Simulation summary

| Crystal | Symmetry | Case | Method | Remark | Result |
|---|---|---|---|---|---|
| MnAsF2 | P2_1/m | - | r²SCAN+U+rVV10 | - | average Bader charge of Mn 1.64 e; average Bader charge of As 0.04 e; average Bader charge of F -0.84 e |
| HgSrSiS4 | Ama2 | - | r²SCAN+rVV10 | - | unsigned quadrupole coupling constant (QCC) of Hg 254 MHz; highest-frequency Hg NQR line 128 MHz |
| monoclinic niobium triselenide (001) grown on orthorhombic GeAsSe(001) | - | - | r²SCAN+rVV10 | this method failed a lab check: work of separation | W_sep 0.26 J/m^2 |
| Nb7LaO19 | P321 | valence-band holes | HSE06 + SOC | - | Seebeck coefficient (1e+18 cm⁻³ doping, 300 K) 575 μV/K; Seebeck coefficient (1e+19 cm⁻³ doping, 300 K) 379 μV/K; Seebeck coefficient (1e+20 cm⁻³ doping, 300 K) 199 μV/K; Seebeck coefficient (1e+21 cm⁻³ doping, 300 K) 16 μV/K |
| WPaFe2O8 | I-4m2 | - | r²SCAN+U shifted to the HSE06 gap | - | calculated offset of the absorption onset above the band gap 0.54 eV; linear absorption coefficient (direct transitions, 589 nm) 3.7 per μm; ideal PCE at 0.5 μm absorber thickness (direct transitions only) 14.9 % |
| LaYSc4 | Cmcm | - | DFT (r2SCAN) | - | La quadrupolar asymmetry parameter ηQ 0.07 |
| NaAlW2O8 | C2/c | - | DFT (r2SCAN) | - | square root of the a-axis mean-square displacement of W at 298 K 0.074 Å; b-axis RMS displacement of W at 298 K 0.080 Å; W c-axis RMS displacement at 298 K 0.096 Å; square root of the a-axis mean-square displacement of O at 298 K 0.115 Å; b-axis RMS displacement of O at 298 K 0.113 Å; O c-axis RMS displacement at 298 K 0.124 Å |
| Be3ZnRbF9 | P-6c2 | beryllium self-interstitial, optimal growth conditions for forming the defect | r²SCAN with HSE06 band edges | further charges may be stable | defect formation energy E^f for a mid-gap Fermi level 1.50 eV |
| I-42d ZnSnP2(100) on P-4m2 AlInAs2(001) [zincblende (100)], fit 3 | - | - | r²SCAN+rVV10 with dielectric-dependent hybrid r²SCAN band edges | not checked against measurements | valence band lineup (ZnSnP2 measured from AlInAs2) 0.00 eV; conduction band lineup (ZnSnP2 measured from AlInAs2) 0.19 eV |
| SrMo3O14P2 | P2_1/m | T = 300 K | r²SCAN+U | - | median speed of the phonons responsible for heat conduction along the hardest heat-flow direction 2.0 km s⁻¹; median τph (heat carriers, lowest-κ direction) 11 ps |
| CoMoBaP2 | I-4m2 | - | r²SCAN + SOC | - | cobalt orbital moment m_orb for S ∥ c 0.043 Bohr magnetons |
| TbTaO4 | C2/c | W on Ta's site | r²SCAN with HSE06 band edges | further charges may be stable | zero-phonon line for hole capture in charge state 0 4.02 eV; lattice relaxation energy for hole capture by the 0 charge state 0.97 eV; average phonon energy for hole capture in charge state 0 83 meV; S (Huang–Rhys, lower bound) for h⁺ capture at q = 0 11.7; classical barrier ΔEb for non-radiative hole capture in the 0 charge state 2.39 eV; peak emission energy Eem for hole capture at charge 0 (if radiative) 3.04 eV |